vdW-DF2 run on La6MnZnN2 (space group I4/mmm), +2.4% biaxial strain in the (110) plane, other dimensions held finished: density of states within about 0.2 eV of the Fermi level = 1.029 states/eV per atom, spin polarisation near the Fermi level = -8.04 %, largest spin moment on one atom = 3.877 μB